crystal, symmetry, case, theory, remark, result
Au, Fm-3m, "interstitial boron (B(i)), B2H6 and H2 partial pressures of 1 bar each, compound formation neglected", RPBE on rescaled r2SCAN geometries, the same calculation in r2SCAN missed its lab check on heats of solution, common logarithm of the equilibrium B-to-host atom ratio in solid solution at 100 °C -17.7; common logarithm of the equilibrium B-to-host atom ratio in solid solution at 400 °C -7.4; common logarithm of the equilibrium B-to-host atom ratio in solid solution at 800 °C -2.5
H monomer on W(100), -, -, transition-state theory on PBEsol with r2SCAN+rVV10's prefactor, the same calculation in r2SCAN+rVV10 missed its lab check on barriers, adatom hop rate per path along the easy diffusion direction at 25 °C 4.8e+06 s⁻¹; adatom hop rate per path along the easy diffusion direction at 100 °C 1.1e+08 s⁻¹; adatom hop rate per path along the easy diffusion direction at 250 °C 3.8e+09 s⁻¹; adatom hop rate per path along the easy diffusion direction at 400 °C 2.9e+10 s⁻¹
Sb at the Σ11 (332)[1-10] symmetric tilt grain boundary in bcc Mo, -, "substituting on the most compressed Mo site, one solute atom per 0.93 nm²", DFT (r2SCAN), this method missed its lab check, segregation energy relative to a substitutional site in bulk Mo (negative = favorable segregation) 0.17 eV
bare Ni(111), -, "ordered monolayer of the thiol C11H24OS (R-SH → RS* + ½ H2, R = 11-hydroxyundecyl), 5.5 molecules per nm², 2 per cell", BEEF-vdW on rev-vdW-DF2 geometries, not checked against measurements; uncertain by about 0.2 μB, change in spin moment of the ferromagnetic slab upon adsorption -0.2 μB per molecule
Cr_Mo in free-standing monolayer Janus 2H-MoSSe, -, -, hybrid DFT (HSE06), "may be a broken-symmetry spin state; such sites, shapes and spins missed their lab check", net spin polarization N_↑ − N_↓ in the +1 charge state 1 μ_B; net spin polarization N_↑ − N_↓ in the 0 charge state 0.0 μ_B; net spin polarization N_↑ − N_↓ in the -1 charge state 1 μ_B
"S-doped Ge (Fd-3m, 3.12 at.% substitutional S, 1.4×10²¹ cm⁻³)", -, "periodic charge-neutral doping, pristine r2SCAN lattice constants, SOC not included, using the L-valley conduction band edge", TASK on r2SCAN geometries, not checked against measurements; its carriers are neither clearly free nor bound, "shift of the valence band maximum on doping, referenced to the host atomic cores -0.231 eV; band-unfolding weight of the VBM state 90 %; fraction of the valence band edge state on sulfur 3.2 %"
transition state of the gas-phase protolysis Ti(CH3)2Cp2 + HCOOH → Ti(HCOO)(CH3)Cp2 + CH4, -, reaction path with 2S+1 = 1, ωB97X-D3(BJ), -, imag. freq. (abs. value) 1077 cm⁻¹; net Hirshfeld charge on the first reactant moiety 0.35 e
gaseous n-C6H14, -, name: hexane, G0W0@ωB97X-D3(BJ)//ωB97X-D3(BJ), -, "binding energy of occupied level 7, counted from the highest, with levels of like energy grouped 13.5 eV; binding energy of occupied level 8, counted from the highest, with levels of like energy grouped 13.5 eV; binding energy of occupied level 9, counted from the highest, with levels of like energy grouped 14.2 eV; binding energy of occupied level 10, counted from the highest, with levels of like energy grouped 14.7 eV; binding energy of occupied level 11, counted from the highest, with levels of like energy grouped 15.1 eV; binding energy of occupied level 12, counted from the highest, with levels of like energy grouped 15.5 eV"